Simulation summary

[r2SCAN ΔSCF] α-Al2O3 [R-3c], C on Al's site next to C on O's site, charge -3, atom: C with 1 C at 1.25 Å and 3 Al at 1.96 to 2.11 Å, part of the defect (remark: such values missed their lab check; less sure, as charge may have moved towards the hole): C 1s binding energy minus that of carbon substituting for aluminum in charge state +1 = -10.97 eV, final-state component of the C 1s CLS (vs. C_Al with q = +1) = -0.31 eV
[r2SCAN ΔSCF on r2SCAN+rVV10 geometries] bare (0001)-oriented ruthenium surface, C atom (in C2H6Pt; bonded to 3 H and Pt; one of 2 alike) of reacted Pt(MeCp)Me3 (split into C2H6Pt (on Ru), C6H7 (on Ru) and CH3 (on Ru)), θ = 0.99 nm⁻² (remark: not checked against measurements; other products may be lower): ΔEB(C 1s) relative to C bound to 3 H and Pt in Pt(MeCp)Me3 vapor, vacuum-referenced by adding the adsorbate-free surface's work function = -0.88 eV, initial-state part of the C 1s shift (relative to C bonded to 3 H and Pt in gaseous Pt(MeCp)Me3, after adding the adsorbate-free surface's work function) = 1.24 eV, final-state (screening) part of the C 1s shift (relative to C bonded to 3 H and Pt in gaseous Pt(MeCp)Me3, after adding the adsorbate-free surface's work function) = -2.12 eV
[PBEsol ΔSCF on r2SCAN+rVV10 geometries] bare AlN(10-10) surface, C atom (bonded to H and 2 C) of intact adsorbed acetylacetone (enol), θ = 1.08 nm⁻² (remark: not checked against measurements; at best metastable, as a reacted form is lower): C 1s binding energy shift relative to C bonded to H and 2 C in gas-phase acetylacetone = -1.25 eV
[r2SCAN ΔSCF on r2SCAN+rVV10 geometries] Si(100)-(2×1), with one OH and one H on each dimer, and every OH on the same side of the row, C atom (bonded to 3 H and C; one of 3 alike) of intact adsorbed AlEt3, coverage 0.85 per nm² (remark: not checked against measurements): carbon 1s core-electron binding energy shift (ΔCEBE) relative to the C site bonded to 3 H and one C in gaseous Al(C2H5)3 = -1.77 eV, initial-state part of the C 1s shift (relative to C bonded to 3 H and C in gaseous AlEt3) = -0.50 eV, final-state (screening) part of the C 1s shift (relative to C bonded to 3 H and C in gaseous AlEt3) = -1.27 eV
[RPBE ΔSCF on r2SCAN+rVV10 geometries] bare (001) surface of C54-TiSi₂, C atom (bonded to 3 H and In, and to Ti of the surface) of intact adsorbed InMe3, θ = 0.64 nm⁻² (remark: not checked against measurements; the thin slab distorts; the surface is metastable, as it has a lower form; at best metastable, as a reacted form is lower): chemical shift ΔEb of the C 1s core level, vacuum-referenced by adding the adsorbate-free surface's work function, relative to C bound to 3 H and In in an isolated In(CH3)3 molecule = -2.09 eV
[r2SCAN ΔSCF on HSE06 geometries] nitrided SiO₂ layer on the basal faces of 4H-SiC, C atom (bonded to 1 H at 1.10 Å and 3 Si at 1.92 to 2.15 Å; 2.2 Å from the defect's centre; 0.9 Å into the amorphous SiO2 from the interface at the Si face (0001) of 4H-SiC) at an O vacancy (charge +2; 2.0 Å into the amorphous SiO2 from the interface at the Si face (0001) of 4H-SiC) in a stack (remark: atoms' shifts narrowly missed their lab check; one small model of the interface; atoms move off their sites): change in the same atom's C 1s binding energy on introducing the defect = 0.91 eV
[r2SCAN ΔSCF on r2SCAN+rVV10 geometries] (101) face of alpha-cristobalite SiO₂ carrying 4.9 hydroxyls per square nanometre as single silanols, C atom (in C3H11HfO6Ti; bonded to 3 H and O; one of 3 alike) of the adsorbed product of the step Hf-O-H* + Ti(OMe)4 → Hf-O-Ti(OMe)3* + MeOH (earlier: HfCl4 binds at O-H and loses Cl as HCl, then H2O replaces the grafted group's Cl with OH, releasing HCl (three times)), θ = 0.61 nm⁻² (remark: not checked against measurements; the product may have lower forms): core-level C 1s binding-energy shift (relative to C bonded to 3 H and O in gaseous Ti(OMe)4) = 0.63 eV, initial-state part of the C 1s shift (relative to C bonded to 3 H and O in gaseous Ti(OMe)4) = 1.06 eV, final-state (screening) part of the C 1s shift (relative to C bonded to 3 H and O in gaseous Ti(OMe)4) = -0.43 eV
[r2SCAN ΔSCF on r2SCAN+rVV10 geometries] bare NiAl(110) surface, C atom (in C2H5; bonded to 3 H and C) of reacted GaEt3 (split into C4H10Ga (on Al and Ni) and C2H5 (on Al and Ni)), θ = 1.08 nm⁻² (remark: not checked against measurements; other products may be lower): C 1s binding energy shift relative to C bonded to 3 H and C in gas-phase triethylgallium, after adding the work function of the adsorbate-free surface = -0.88 eV, initial-state part of the C 1s shift (relative to C bonded to 3 H and C in gaseous GaEt3, after adding the adsorbate-free surface's work function) = 1.37 eV, final-state (screening) part of the C 1s shift (relative to C bonded to 3 H and C in gaseous GaEt3, after adding the adsorbate-free surface's work function) = -2.25 eV
[PBEsol ΔSCF on r2SCAN+rVV10 geometries] bare (110)-oriented molybdenum surface, C atom (bonded to 2 H and 2 C; C-C 1.52 Å) of intact adsorbed BuNH2, θ = 0.89 nm⁻² (remark: not checked against measurements; the hole is probably overscreened in this small cell): core-level C 1s binding-energy shift (relative to C bonded to 2 H and 2 C in gaseous BuNH2, 1.52 and 1.52 Å from its heavy neighbours, after adding the adsorbate-free surface's work function) = -0.80 eV
[HSE06 ΔSCF on r2SCAN+rVV10 geometries] (-111)-oriented monoclinic ZrO₂ after surface hydroxylation (4.5 × 10¹⁴ OH/cm² in bridging sites), C atom (in C12H33HfN4; bonded to 2 H, N and C; one of 4 alike) of reacted Hf(NEtMe)4 (turned into C12H33HfN4 (with H from the slab, on O and Zr)), θ = 0.75 nm⁻² (remark: not checked against measurements; other products may be lower): C 1s CLS relative to C bonded to 2 H, one N and one C in an isolated Hf(NEtMe)4 molecule = -0.43 eV
[r2SCAN ΔSCF on r2SCAN+rVV10 geometries] amorphous HfO2 with 6.7 OH per nm², C atom (in C11H24HfN3; bonded to H, 2 C and Hf; one of 5 alike) of reacted HfCp(NMe2)3 (split into C9H17HfN2 (on O) and C2H7N (with H from the slab, with no bond to the surface)), coverage 0.84 per nm² (remark: not checked against measurements; one small patch, and a learned potential made the glass; other products may be lower): C 1s binding energy shift relative to C bonded to H, 2 C and Hf in gas-phase HfCp(NMe2)3 = -1.67 eV, initial-state part of the C 1s shift (relative to C bonded to H, 2 C and Hf in gaseous HfCp(NMe2)3) = -0.73 eV, final-state (screening) part of the C 1s shift (relative to C bonded to H, 2 C and Hf in gaseous HfCp(NMe2)3) = -0.94 eV
[PBEsol ΔSCF on r2SCAN+rVV10 geometries] bare TiN(100) surface, C atom (bonded to O and Ru; one of 2 alike) of intact adsorbed tricarbonyl(1,3-cyclohexadiene)ruthenium, θ = 0.86 nm⁻² (remark: not checked against measurements): core-level C 1s binding-energy shift (relative to C bonded to O and Ru in gaseous Ru(chd)(CO)3, after adding the adsorbate-free surface's work function) = -3.81 eV